Computed values

GePS (P2221) was studied in r²SCAN+D4, where its theoretical density equals 3.26 g/cm^3 and its decomposition energy (negative if stable) equals -16 meV per atom. Within r²SCAN+rVV10, LiMgPdSn-type TiVCrAl is found to have a total magnetic moment per atom of 0.0 μB per atom. Zr6PtCd (Pm-3) was studied in DFT-r2SCAN, where its average volume per atom equals 21 A^3/atom. Within DFT-PBE, Cs2Ag2HfTe4 (P42/mcm) is found to have a theoretical density of 5.63 g/cm^3, a decomposition energy (negative if stable) of -100 meV per atom and a cohesive energy per atom of 3.29 eV atom⁻¹. LaIrBH (P4/nmm) was studied in DFT-r2SCAN, where its ΔE_f equals -0.8 eV atom⁻¹. Within DFT-HSE06, lanthanum sulfoiodide (LaSI) (R-3m) is found to have a calculated smallest direct band-gap energy E_g,dir of 3.95 eV. CsRh4Zn2Ge2 (P4/mmm) was studied in DFT-r2SCAN, where its average volume per atom equals 20 A^3/atom. Within r²SCAN+rVV10, Ba2CoRhN2 (P-3m1) is found to have a largest site-resolved magnetic moment of 0.98 μ_B and a magnetic polarization J of 0.00 T.